## ZrI4 on Al-terminated ZrAl3(110) with the ZrAl₃-type (D0₂₃) structure
RPBE//rev-vdW-DF2 results
remark: the same calculation in rev-vdW-DF2 missed its lab check on binding energies
harmonic Gibbs free energy of adsorption at 10 Pa and 200 °C: 0.15 eV
harmonic Gibbs free energy of adsorption at 10 Pa and 300 °C: 0.44 eV
harmonic Gibbs free energy of adsorption at 10 Pa and 400 °C: 0.71 eV

## adsorbed AlHCl2 on the Al/Cu-terminated (001) facet of the η2 phase of CuAl (lattice parameters a > c > b)
RPBE//rev-vdW-DF2 results
remark: the same calculation in rev-vdW-DF2 missed its lab check on binding energies
harmonic Gibbs free energy of adsorption at 10 Pa and 200 °C: -0.01 eV
harmonic Gibbs free energy of adsorption at 10 Pa and 300 °C: 0.25 eV
harmonic Gibbs free energy of adsorption at 10 Pa and 400 °C: 0.51 eV

## CH3C(CH2)NCH2* on NiSi(010) (Ni/Si termination, cell with b < a < c)
optB88-vdW//rev-vdW-DF2 results
remark: the same calculation in rev-vdW-DF2 missed its lab check on binding energies
harmonic Gibbs free energy of adsorption at 10 Pa and 200 °C: -1.92 eV
harmonic Gibbs free energy of adsorption at 10 Pa and 300 °C: -1.62 eV
harmonic Gibbs free energy of adsorption at 10 Pa and 400 °C: -1.31 eV

## CH3C(CH2)CH3 adsorbed on the Al-terminated Ni2Al3(10-11) surface
rev-vdW-DF2 results
remark: this method missed its lab check on binding energies
harmonic Gibbs free energy of adsorption at 10 Pa and 200 °C: -0.19 eV
harmonic Gibbs free energy of adsorption at 10 Pa and 300 °C: 0.08 eV
harmonic Gibbs free energy of adsorption at 10 Pa and 400 °C: 0.35 eV

## Rh(100) with adsorbed CH4
r²SCAN+rVV10//rev-vdW-DF2 results
remark: the same calculation in rev-vdW-DF2 missed its lab check on binding energies
harmonic Gibbs free energy of adsorption at 10 Pa and 200 °C: 0.56 eV
harmonic Gibbs free energy of adsorption at 10 Pa and 300 °C: 0.71 eV
harmonic Gibbs free energy of adsorption at 10 Pa and 400 °C: 0.86 eV

## P(CH3)3 on Al/Cu-terminated θ-CuAl2(101)
optB88-vdW//rev-vdW-DF2 results
remark: the same calculation in rev-vdW-DF2 missed its lab check on binding energies
harmonic Gibbs free energy of adsorption at 10 Pa and 200 °C: 0.04 eV
harmonic Gibbs free energy of adsorption at 10 Pa and 300 °C: 0.28 eV
harmonic Gibbs free energy of adsorption at 10 Pa and 400 °C: 0.53 eV

## CH3CHCH2 adsorbed on the Al-terminated NiAl(100) surface
optB88-vdW//rev-vdW-DF2 results
remark: the same calculation in rev-vdW-DF2 missed its lab check on binding energies
harmonic Gibbs free energy of adsorption at 10 Pa and 200 °C: -0.48 eV
harmonic Gibbs free energy of adsorption at 10 Pa and 300 °C: -0.21 eV
harmonic Gibbs free energy of adsorption at 10 Pa and 400 °C: 0.05 eV

## SiH3N(C(CH3)(NCH3))(CH3)* on CoSi2(110) (Co/Si termination)
r²SCAN+rVV10//rev-vdW-DF2 results
remark: the same calculation in rev-vdW-DF2 missed its lab check on binding energies; some starts fell apart, so it may be short-lived
harmonic Gibbs free energy of adsorption at 10 Pa and 200 °C: 0.35 eV
harmonic Gibbs free energy of adsorption at 10 Pa and 300 °C: 0.67 eV
harmonic Gibbs free energy of adsorption at 10 Pa and 400 °C: 0.98 eV